Computed values

- SnFe4C2Se (space group P-6m2): LAK (remark: doubtful: it includes the strain energy of another functional's geometry) ΔE_f 0.61 eV per atom
- Mn2CoNi3 (space group Cmmm): DFT (r2SCAN) electronic density of states near the Fermi level (within about 0.2 eV) 0.487 states/eV per atom, spin polarization near the Fermi level -44.96 %, largest on-site spin moment 3.586 Bohr magnetons